Simulation summary

When the (001) surface of iron trialuminide in P4₂/mnm, #136 (15.7 Å film) is calculated with MS2 (remark: doubtful: it includes the strain energy of another functional's geometry), the E_surf is 2.3 J/m^2. We ran HSE on the (110) surface of Au₄Cu₅Zn in C2/m, #12 (11.2 Å film) (remark: doubtful: it includes the strain energy of another functional's geometry) and found that its E_surf is 1.3 J/m^2. We ran r²SCAN on the (110) surface of Zr₅Rh₄Cu in P4/mmm, #123 (9.3 Å film) and found that its E_surf is 1.5 J/m^2. We ran GGA-PBEsol on the (100) surface of In5GaP6 in C2 (12.3 Å film) and found that its E_surf is 0.7 J/m^2. We ran r²SCAN on the (001) surface of HfMoGe in Pnma, #62 (12.4 Å film) and found that its E_surf is 2.3 J/m^2. We ran HSE12 on the (110) surface of V₃GaC in Cmcm, #63 (11.3 Å film) (remark: doubtful: it includes the strain energy of another functional's geometry) and found that its E_surf is 3.0 J/m^2. When the (110) surface of CuI2Br in P21/m (11.2 Å film) is calculated with r²SCAN, the E_surf is 0.1 J/m^2. When the (010) surface of Ca₃Ir₂Ge₄ in C2/m, #12 (4.3 Å film) is calculated with HSE (remark: doubtful: it includes the strain energy of another functional's geometry), the E_surf is 1.0 J/m^2.